K$_2$ZnCdO$_3$ (space group P2$_1$) | DFT-PBE (remark: doubtful: it includes the strain energy of another functional's geometry) | formation energy referenced to the P21/c phases of K$_2$Cd$_2$O$_3$ and K$_2$Zn$_2$O$_3$ -1.711 meV per atom